Computed values

At the DFT-r2SCAN level, Sr3MoTe5 in P21/m shows a formation energy of -1.43 eV/atom.